Computed values

formula & system & method & remark & shortest Ru–Ru bond [Å] & longest Ru–Ru bond length [Å] & r(Ru_surf–Cl_ads) [Å] \\
\hline
bare Ru(0001) & surface Ru atom (bonded to 9 Ru, and to Cl of the adsorbate; level with the adsorbate-free surface's top heavy atom; one of 5 alike) beside reacted WOCl4 (split into Cl3OW (on Ru) and Cl (on Ru)), coverage 0.99 per nm² & r²SCAN+rVV10 & other products may be lower & 2.56 & 2.73 & 2.51 \\